DFT results

disordered RuO₂ layer on Ru(0001), with 3.8 OH per nm² (a model of ruthenium's native oxide), reaction HfCp(OMe)3 → Hf(OMe)3* + C5H5* (HfCp(OMe)3 = (cyclopentadienyl)trimethoxohafnium), lateral cell area: 1.57 nm² / r²SCAN+rVV10 (remark: this method missed its lab check on barriers; a lower path may exist; includes a change of the surface's moments; includes a rearrangement of the surface; one patch of a glass that a learned potential made) / reaction barrier from the adsorbed state: 1.61 eV
OH-terminated a-WO₃ (4.1 OH/nm²) as a model for tungsten native oxide, reaction O-H* + Mo(PhEt)2 → O-Mo(PhEt)(PhEt·H)* (Mo(PhEt)2 = bis(ethylbenzene)molybdenum), lateral cell area: 1.46 nm² / HSE06-D3(BJ)//r²SCAN+rVV10 (remark: r2SCAN+rVV10 missed its lab check on barriers; a lower path may exist; a spin crossing wasn't calculated; an electron probably moves on adsorption; its electronic state is in doubt; one patch of a glass that a learned potential made; the adsorbed molecule is an ion; the path was followed in a higher electronic state) / reaction barrier from the adsorbed state: 0.78 eV
amorphous InGaZnO₄ with 6.9 OH/nm², reaction O-H* + RuCp2 → O-Ru(C5H5)* + CpH (RuCp2 = bis(cyclopentadienyl)ruthenium), lateral cell area: 1.16 nm² / HSE06-D3(BJ)//r²SCAN+rVV10 (remark: r2SCAN+rVV10 missed its lab check on barriers; one patch of a glass that a learned potential made; the slab has a lower form) / reaction barrier from the adsorbed state: 2.17 eV / ΔE_TS (vs. separated reactants): 1.07 eV
methylated amorphous SiO2 (a model of SiOCH), with 2.8 Si-CH3 and 1.4 OH per nm², reaction C4H11O3Si* + H2 → Si(nBu)(OH)3 + H* at a full inhibitor layer of butyltrihydroxysilane (bound by Si(nBu)(OH)3 → SiC4H11O3* + H*; 2.8 per nm²), 1.45 nm² cell / ωB97M-V//r²SCAN+rVV10 (remark: r2SCAN+rVV10 missed its lab check on layers' densities and losses; one patch of a glass that a learned potential made; the slab may have a lower form) / reaction barrier from the adsorbed state: 2.71 eV / ΔE_TS (vs. separated reactants): 2.60 eV / energy change of reaction from isolated reactants to adsorbed products: 1.41 eV / net reaction energy with reactants and products at infinite separation: 2.40 eV / byproduct desorption energy, E_des: 0.99 eV
clean Ru(0001), reaction C9H22NO3Si* → C9H21NO3Si + H* at a full inhibitor layer of (3-aminopropyl)triethoxysilane (bound by APTES → SiC9H22NO3* + ½ H2; 1.3 per nm²), lateral cell area: 1.57 nm² / optB88-vdW//r²SCAN+rVV10 (remark: r2SCAN+rVV10 missed its lab check on layers' densities and losses) / activation energy E_a: 0.59 eV / ΔE_rxn to the adsorbed products: -0.22 eV / reaction energy including product desorption: 2.98 eV / byproduct desorption energy, E_des: 3.20 eV
clean Mo(110), reaction MoF6 → MoF5* + F* at a full inhibitor layer of aniline (bound by aniline → C6H6N* + ½ H2; 2.6 per nm²), lateral cell area: 1.54 nm² / rev-vdW-DF2//r²SCAN+rVV10 (remark: not checked against measurements; the adsorbed precursor is ionized, so this holds only at about one per cell; the inhibitors move aside, over an unknown barrier) / reaction barrier from the adsorbed state: 1.37 eV
amorphous HfO2 with 6.7 OH per nm², reaction O-H* + Mo(PhEt)2 → O-Mo(PhEt)(PhEt·H)* (Mo(PhEt)2 = bis(ethylbenzene)molybdenum), 1.19 nm² cell / ωB97M-V//r²SCAN+rVV10 (remark: r2SCAN+rVV10 missed its lab check on barriers; a lower path may exist; crowded by its periodic images; one patch of a glass that a learned potential made) / reaction barrier from the adsorbed state: 2.08 eV / ΔE_TS (vs. separated reactants): 0.54 eV
bare Cu(111), reaction C4H3S* + H2O → thiophene + OH* at a full inhibitor layer of thiophene (bound by thiophene → C4H3S* + ½ H2; 4.7 per nm²), 1.48 nm² cell / r²SCAN+rVV10 (remark: this method missed its lab check on layers' densities and losses; a higher saddle may lie on the way; includes a rearrangement of the surface; other bonds change too; the reference surface relaxed to a lower form; the surface rearranged as it relaxed) / reaction barrier from the adsorbed state: 0.87 eV
bare amorphous Al2O3, reaction [C6H5N]H* + Ru(EtCp)2 → [C6H5N]Ru(EtCp)* + EtCpH (Ru(EtCp)2 = bis(ethylcyclopentadienyl)ruthenium) at a full inhibitor layer of aniline (bound by aniline → C6H6N* + H*; 2.7 per nm²), less one molecule per cell,, 1.11 nm² cell / optB88-vdW//r²SCAN+rVV10 (remark: not checked against measurements; crowded by its periodic images; one patch of a glass that a learned potential made) / reaction barrier from the adsorbed state: 3.75 eV
a-Si₃N₄ surface bearing 4.3 NH₂ groups and 4.3 NH groups per nm², reaction Ir(MeCp)(chd) → Ir(MeCp)* + chd (Ir(MeCp)(chd) = (1,3-cyclohexadiene)(methylcyclopentadienyl)iridium), lateral cell area: 1.16 nm² / rev-vdW-DF2//r²SCAN+rVV10 (remark: r2SCAN+rVV10 missed its lab check on barriers; a higher saddle may lie on the way; a lower path may exist; its edge-sharing tetrahedra may be unusually reactive; one patch of a glass that a learned potential made; the saddle covers only part of the step; the slab has a lower form) / reaction barrier from the adsorbed state: 2.99 eV / ΔE_TS (vs. separated reactants): 2.18 eV
bare Co(0001), reaction Mo(cht)(CO)3 → Mo(cht)(CO)2* + CO* (Mo(cht)(CO)3 = tricarbonyl(cycloheptatriene)molybdenum), 0.84 nm² cell / rev-vdW-DF2//r²SCAN+rVV10 (remark: r2SCAN+rVV10 missed its lab check on barriers) / reaction barrier from the adsorbed state: 0.22 eV / ΔE_TS (vs. separated reactants): -2.43 eV
W(110) with a (2×1) array of threefold-coordinated O adatoms at a coverage of 0.5 ML, reaction Ru(tmm)(CO)3 → Ru(CO)3* + tmm* (Ru(tmm)(CO)3 = tricarbonyl(trimethylenemethane)ruthenium), lateral cell area: 1.13 nm² / RPBE//r²SCAN+rVV10 (remark: r2SCAN+rVV10 missed its lab check on barriers; a bond of the adsorbed molecule is much longer than in the gas; a lower, reacted state exists; a structure isn't fully relaxed; the saddle covers only part of the step; the saddle may be that of another motion) / reaction barrier from the adsorbed state: 0.77 eV